Computed values

We ran DD-RSH-CAM on interstitial Mo in In4AsP3 (P-43m) (an ordered alloy) and found that its distance from the Mo atom to its nearest neighbour, P (charge +3) is 2.75 Å, its distance from the Mo atom to its nearest neighbour, P (charge +2) is 2.70 Å, its distance from the Mo atom to its nearest neighbour, P (charge +1) is 2.76 Å and its distance from the Mo atom to its nearest neighbour, P (charge 0) is 2.49 Å. We ran rev-vdW-DF2 on Cu substituting for Al at the coincidence interface of Al-terminated θ-CuAl2(001) with two sheets of graphene (one antisite defect per 1.08 nm², 3:20 surface-cell match, 15° rotation, graphene strains of 3.5% and -0.4%) (remark: the same calculation in r2SCAN missed its lab check; an idealized interface, with no sites tried inside the graphene) and found that its Rice-Wang change in the work of separation per antisite atom (negative if embrittling) (antisite atom on the CuAl2 fracture surface) is -0.04 eV. When the gas-phase ion-pair formation e⁻ + HNEtMe → CH2NHMe⁺ + CH3⁻ + e⁻ (parent molecule: ethylmethylamine) is calculated with CCSD(T)//ωB97X-D3(BJ) (remark: not checked against measurements), the thermochemical threshold energy at 0 K is 9.18 eV. When a surface O atom (bonded to H and 2 Zn, and to Al of the adsorbate; donating an H bond to O; 1.3 Å below the adsorbate-free surface's top heavy atom) beside reacted AlEt3 (split into C4H10Al (on O) and C2H5 (on Ga)) on am-InGaZnO4 with a surface OH concentration of 6.9 per nm² (areal coverage of 0.86 per square nanometer) is calculated with r2SCAN ΔSCF on r2SCAN+rVV10 geometries (remark: its lab check passed, but had no case like this; one small patch, and a learned potential made the glass; the surface is metastable, as it has a lower form; other products may be lower), the core-level O 1s binding energy (from the vacuum level of the adsorbate-free surface, calibrated to one measured line) is 536.74 eV, the core-level O 1s binding-energy shift (relative to the substrate's own line) is 2.20 eV, the initial-state part of the O 1s shift (relative to the substrate's own line) is 1.11 eV and the final-state (screening) part of the O 1s shift (relative to the substrate's own line) is 1.09 eV. We ran rev-vdW-DF2 on NH2 on IrAl(110) with mixed Al/Ir termination (surface cell area 1.02 nm²) and found that its work function (1.0 per nm²) is 4.77 eV, its mean Bader charge per adsorbate (1.0 per nm²) is -0.59 e, its work function (3.9 per nm²) is 3.84 eV, its mean Bader charge per adsorbate (3.9 per nm²) is -0.62 e, its work function (5.9 per nm²) is 3.21 eV and its mean Bader charge per adsorbate (5.9 per nm²) is -0.63 e. When anatase-type TiO2 with Ti-site co-doping by 1 Nd and 1 Ta per 8 formula units (lowest-energy configuration found, zero stress, space group P1, axes of the ideal anatase cell with a ≤ b) is calculated with r2SCAN+rVV10 (remark: not checked against measurements; from finite fields, so perhaps 2-3% low), the optical permittivity along a is 5.49, the optical permittivity along b is 5.41 and the optical permittivity along c is 5.02. We ran RPBE on pseudomorphic Nb on Al(110) (remark: the same calculation in r2SCAN+rVV10 missed its lab check on wetting) and found that its energy per atom to add monolayer 1 from the unstrained bulk metal (negative if it wets) is 0.74 eV, its energy per atom to add monolayer 2 from the unstrained bulk metal is 0.09 eV, its energy per atom to add monolayer 3 from the unstrained bulk metal is 0.19 eV, its change in surface energy from the first monolayer, against the bulk metal is 1.02 J/m², its binding energy per atom of the first monolayer against free atoms (positive if bound) is 5.64 eV and its energy per atom to bury the first monolayer under the substrate's top layer is -1.27 eV. We ran r2SCAN-D4//ωB97X-D3(BJ) on the Au⁺ + PF3 + 2e⁻ product channel in the electron ionization of gas-phase Au(PF3) (remark: not checked against measurements) and found that its thermochemical threshold energy at 0 K is 10.75 eV.